First-principles data

Calculations on Sr2MgAg2 (P4/mbm, #127) with r²SCAN yield an electrons per atom (filled shells, Ag 4d) of 9.9 and a band centre from the Fermi level (filled shells, Ag 4d) of -5.12 eV.
Calculations on ZrPtAl5 (P4/mmm, #123) with r²SCAN yield an electrons per atom (filled shells, Zr 4d) of 3.5, a band centre from the Fermi level (filled shells, Zr 4d) of -2.79 eV, an electrons per atom (filled shells, Pt 5d) of 9.0, a band centre from the Fermi level (filled shells, Pt 5d) of -5.37 eV, an electrons per atom (filled shells, Al 3p) of 2.1 and a band centre from the Fermi level (filled shells, Al 3p) of -4.20 eV.
Calculations on NbFeSn2 (I4mm) with r²SCAN yield an electrons per atom (filled shells, Sn 5p) of 2.7 and a band centre from the Fermi level (filled shells, Sn 5p) of -3.74 eV.
Calculations on Au5CdAl2 (Immm, #71) with r²SCAN yield an electrons per atom (filled shells, Au 5d) of 9.7, a band centre from the Fermi level (filled shells, Au 5d) of -5.07 eV, an electrons per atom (filled shells, Cd 4d) of 10, a band centre from the Fermi level (filled shells, Cd 4d) of -9.32 eV, an electrons per atom (filled shells, Al 3p) of 2.3 and a band centre from the Fermi level (filled shells, Al 3p) of -4.13 eV.
With r²SCAN, we obtain for YZnGe2 (I4/mmm) an electrons per atom (filled shells, Y 4d) of 2.3, a band centre from the Fermi level (filled shells, Y 4d) of -2.69 eV, an electrons per atom (filled shells, Zn 3d) of 9.9, a band centre from the Fermi level (filled shells, Zn 3d) of -7.76 eV, an electrons per atom (filled shells, Ge 4s) of 1.5 and a band centre from the Fermi level (filled shells, Ge 4s) of -8.36 eV.
With r2SCAN+rVV10, we obtain for FrAuNpTe3 (Cmcm, #63) an electrons per atom (filled shells, Au 5d) of 9.7, a band centre from the valence band top (filled shells, Au 5d) of -3.87 eV, an electrons per atom (filled shells, Np 6d) of 2.4, an electrons per atom (filled shells, Np 5f) of 4.1, a band centre from the valence band top (filled shells, Np 5f) of -0.98 eV and an electrons per atom (filled shells, Te 5s) of 1.7.
With r2SCAN+rVV10, we obtain for CuPS3 (C2/m, #12) an electrons per atom (filled shells, Cu 3d) of 9.5, a band centre from the Fermi level (filled shells, Cu 3d) of -2.62 eV, an electrons per atom (filled shells, P 3p) of 3.0, an electrons per atom (filled shells, S 3p) of 4.5 and a band centre from the Fermi level (filled shells, S 3p) of -3.39 eV.
Calculations on Cs6PdSb2 (R-3m) with r2SCAN+rVV10 yield an electrons per atom (filled shells, Cs 5p) of 5.9, a band centre from the Fermi level (filled shells, Cs 5p) of -10.63 eV, an electrons per atom (filled shells, Pd 4d) of 9.6, a band centre from the Fermi level (filled shells, Pd 4d) of -1.71 eV, an electrons per atom (filled shells, Sb 5s) of 1.7 and a band centre from the Fermi level (filled shells, Sb 5s) of -8.06 eV.